DFT results

Within r2SCAN meta-GGA, rhombohedral Sc2AlGaO6 (R3, No. 146) (remark: doubtful: it includes the strain energy of another functional's geometry) is found to have a ScAlO3–ScGaO3 mixing energy (R-3 endmembers as reference) of 1.574 meV per atom.